First-principles data

- Ru(acac)(CO) adsorbed on Al-terminated RuAl(100), acac: acetylacetonate: rev-vdW-DF2 (remark: this method missed its lab check) E_form using solid Ru and CH4, H2O and H2 gases as references 4.42 eV
- SiH adsorbate on the Si termination of HfSi(210) (axis convention b < c < a): RPBE//rev-vdW-DF2 (remark: the same calculation in rev-vdW-DF2 missed its lab check) formation energy relative to SiH4(g) and H2(g) 0.16 eV
- CH adsorbed on Si-terminated CoSi2(111) precovered with 16.1 Si per nm², 1.12 nm² cell: rev-vdW-DF2 (remark: this method missed its lab check on clean surfaces) formation energy relative to CH4(g) and H2(g) 2.38 eV, ΔE_ads relative to the clean surface (positive = weaker adsorption) 0.49 eV
- nitrogen incorporated in place of oxygen in an amorphous InGaZnO4 network quenched at 270 kelvin per picosecond, O site coordinated by one Ga (1.87 Å), two Zn (2.03, 2.05 Å) and one In (2.26 Å) in the pristine host, Fermi level at CBM, relative to ½N2 and ½O2: HISS (remark: a learned potential made the glass; not checked against measurements, and a related check on crystals missed; one site in one model) E_form, charge state +1 6.47 eV, E_form, charge state -1 3.23 eV
- O-O dimer formed by self-trapped holes (peroxide, defect charge +2) in an amorphous oxide with cation ratio In:Ga:Zn = 5:1:6, on atoms within a few Å of an O site at the top of the valence band, originally bonded to Zn at 1.99 Å, Zn at 2.01 Å, In at 2.10 Å, Zn at 2.17 Å, Fermi level at the conduction band minimum, against the perfect film: DFT (r2SCAN) (remark: a learned potential made the glass; not checked against measurements, and a related check on crystals missed; one site in one model; the holes would rather be in the valence band) E_form, charge state +2 2.96 eV
- interstitial O2 in amorphous InGaZnO_x (In:Ga:Zn = 1:1:2), site next to a void, relaxing at q = 0 to triplet O2 with no O–metal bonds, Fermi level at the CBM, referenced to gas-phase O2: hybrid DFT (HSE06) (remark: a learned potential made the glass; not checked against measurements, and a related check on crystals missed; without dispersion; one site in one model) E_form, charge state 0 0.74 eV
- CCC(C)O adsorbed on the Mo(321) surface: rev-vdW-DF2 (remark: this method missed its lab check) formation energy relative to CH4(g), H2O(g) and H2(g) 3.62 eV
- single N-for-O substitution in an amorphous oxide with cation composition In:Ga:Zn = 1:1:4, averaged over sites, E_F = CBM, ½N2 and ½O2 references: DFT (r2SCAN) (remark: a learned potential made the glass; not checked against measurements, and a related check on crystals missed) E_form, charge state +1 5.37 eV, E_form, charge state -1 4.16 eV
- an interstitial N2 molecule in amorphous Ga-Zn oxide (Ga:Zn = 1:1), at a site beside a void where it rests at charge 0 as an N2 molecule, with N bonded to no metal, and N bonded to no metal, Fermi level at the conduction band minimum, against N2 gas: HISS (remark: a learned potential made the glass; not checked against measurements; without dispersion; one site in one model) E_form, charge state 0 1.30 eV
- Ti(NH2)CpCl adsorbed on N/Ti-terminated TiN(100): r2SCAN+rVV10//rev-vdW-DF2 (remark: the same calculation in rev-vdW-DF2 missed its lab check) formation energy with Ti(s), CH4(g), HCl(g), NH3(g) and H2(g) as reference species 0.99 eV
- O* on Al/Co-terminated CoAl(110): RPBE//rev-vdW-DF2 (remark: the same calculation in rev-vdW-DF2 missed its lab check) formation energy relative to H2O(g) and H2(g) -0.31 eV
- two H sitting in one O vacancy of amorphous In-Zn oxide having In:Zn = 1:2, averaged over sites, E_F = CBM, ½O2 and ½H2 references: HSE06 (relaxed in HSE06) (remark: a learned potential made the glass; not checked against measurements) E_form, charge state +2 1.95 eV, E_form, charge state 0 3.42 eV
- oxygen vacancy near the a-SiO2/a-InGaZnO4 interface, a-InGaZnO4 side, 3.1 Å from interface 2, local coordination 1 Ga + 1 In + 1 Zn, Fermi level at the valence band maximum of a-InGaZnO4, O2 molecule reference: hybrid DFT (HSE06) (remark: one site in one model; not converged with the cell's size; a lower structure may be missing; not checked against measurements) E_form(q = +2) -1.26 eV
- interstitial oxygen in amorphous indium gallium zinc oxide (In:Ga:Zn = 1:3:2), E_F = E_CBM, μ_O = ½E(O2), peroxide site, bond lengths at q = 0: O(1)–Ga 1.89 Å, O(1)–In 2.13 Å, O(2)–Ga 1.93 Å, O(2)–In 2.55 Å: hybrid DFT (HSE06) (remark: a learned potential made the glass; not checked against measurements, and a related check on crystals missed; a single hole may be bound too weakly; one site in one model) E_form, charge state -1 0.40 eV
- cyclo[C(CHC)CHCHCHCH] surface species on rhodium (111): RPBE//rev-vdW-DF2 (remark: the same calculation in rev-vdW-DF2 missed its lab check) formation energy relative to CH4(g) and H2(g) 8.70 eV
- Ta((CH3)3CN)(HN(CH3)2)(N(CH3)2)(NH2) adsorbed on N-terminated ε-TaN(10-11): optB88-vdW//rev-vdW-DF2 (remark: the same calculation in rev-vdW-DF2 missed its lab check) E_form using solid Ta and CH4, NH3 and H2 gases as references 0.56 eV
- cyclo[CCHCHCHCH] adsorbed on Ir(211): optB88-vdW//rev-vdW-DF2 (remark: the same calculation in rev-vdW-DF2 missed its lab check) formation energy relative to CH4(g) and H2(g) 4.25 eV
- COOH/δ-Ni2Si(100) (Ni-terminated, axes b < a < c): r2SCAN+rVV10//rev-vdW-DF2 (remark: the same calculation in rev-vdW-DF2 missed its lab check) formation energy relative to H2O(g), CH4(g) and H2(g) 1.33 eV
- interstitial F in amorphous Ga-Zn oxide (Ga:Zn = 1:5), at a site where it rests at charge -1 as a fluoride ion, with F bonded to Zn at 1.98 Å, Zn at 2.14 Å, Zn at 2.49 Å, Fermi level at the conduction band minimum, against ½F2: DD-PBE0 (remark: a learned potential made the glass; not checked against measurements; one site in one model) E_form, charge state -1 -4.13 eV
- oxygen interstitial (O_i) in amorphous Ga-Zn oxide with Ga:Zn = 1:2, site that forms a peroxide in charge state 0, with one O bonded to Ga at 1.95 Å and Zn at 2.07 and 2.25 Å and the other to Zn at 2.07 and 2.09 Å, E_F at the CBM, referenced to ½O2: DD-PBE0 (remark: a learned potential made the glass; not checked against measurements, and a related check on crystals missed; one site in one model) E_form, charge state 0 0.83 eV, E_form, charge state -2 -3.27 eV
- single Cl-for-O substitution in an amorphous oxide with cation composition In:Ga:Zn = 3:1:1, O site originally coordinated by three Zn (1.96, 2.06, 2.14 Å) and one In (2.08 Å), E_F at the CBM, relative to ½Cl2 and ½O2: HSE06 (relaxed in HSE06) (remark: a learned potential made the glass; not checked against measurements; one site in one model; the ion has left its site, so it's more like an interstitial near a neutral vacancy) E_form, charge state -1 2.69 eV
- SiBr2CH3 adsorbate on the silicon-terminated (112) face of tetragonal-phase MoSi2: rev-vdW-DF2 (remark: this method missed its lab check; some starts fell apart, so it may be short-lived) formation energy w.r.t. CH4(g) + SiH4(g) + HBr(g) + H2(g) -2.63 eV
- CH3CH(CH3)N adsorbed on the Ni(111) surface: rev-vdW-DF2 (remark: this method missed its lab check) formation energy relative to CH4(g), NH3(g) and H2(g) 1.28 eV
- molecular H2 interstitial defect in amorphous InGaO (In/Ga = 1/5), mean over positions adjacent to cavities, electron chemical potential at the CBM, measured from H2 gas: DFT (r2SCAN) (remark: a learned potential made the glass; not checked against measurements) formation energy of intact H2 in charge state 0 0.16 eV